isolated slab with 3 metal-atom layers built from bulk P42/nmc Hf₀.₅Zr₀.₅O₂ in the (101) orientation, indexed with a = 3.6 Å, b = 3.6 Å, c = 5.2 Å, Hf and Zr on alternating planes, each surface with 4 × (2 F in place of one O) per 45 Å² / r2SCAN on r2SCAN+rVV10 geometries (remark: not checked against measurements; the film left that phase as it relaxed, and what it became depends on the search; the phase may yet survive in DFT) / surface excess energy per unit area, averaged over the top and bottom surfaces and referenced to the crystal and free HF and H₂O at 0 K -1.146 J m⁻² / formation energy relative to bulk monoclinic P21/c and gas-phase HF and H₂O at 0 K -423.4 meV per cation / ΔE_rxn per O exchanged for 2 F (clean-slab reference, HF consumed, H₂O formed, negative if favored) -1.696 eV / absolute vacuum-level difference between the two surfaces 0.90 eV
freestanding ZrO₂ membrane with (011) faces and 4 cation layers, derived from the polar oIII polymorph (Pca2_1), polar axis along c, 1×2 cell, 1 O²⁻ moved from the negative to the positive face per 76 Å² cell, face polarity as cut / LDA on r2SCAN+rVV10 geometries (remark: not checked against measurements; the film left that phase as it relaxed, and what it became depends on the search) / slab energy in excess of the bulk crystal divided by the total area of both surfaces 1.530 J m⁻² / energy above the bulk monoclinic (P21/c) polymorph 943.5 meV per cation / ΔE_vac (P+ surface minus P− surface) 0.66 eV
freestanding HfO₂ membrane with (111) faces and 5 cation layers, derived from the polar oIII polymorph (Pca2_1), c as the polar axis, biaxial strain of -3%, no adsorbates, positive and negative faces defined by the unrelaxed slab's polarization / r2SCAN on r2SCAN+rVV10 geometries (remark: not checked against measurements; the film left that phase as it relaxed, and what it became depends on the search) / surface excess energy per unit area, averaged over both sides and referenced to the equally strained crystal 1.207 J m⁻² / E_rel (ref. bulk m-phase, P21/c, at zero strain) 480.1 meV per cation / ΔE_vac (P+ surface minus P− surface) -0.01 eV
a free-standing (0001) film of 3 cation layers cut from wurtzite (P63mc) ZnO, bare, faces named by its polarization as cut / r2SCAN on r2SCAN+rVV10 geometries (remark: not checked against measurements; the film left that phase as it relaxed, and what it became depends on the search) / slab energy in excess of the bulk crystal divided by the total area of both surfaces 1.030 J m⁻² / total energy with respect to the bulk wurtzite structure (space group P63mc) 387.6 meV per cation / ΔE_vac (P+ surface minus P− surface) -0.01 eV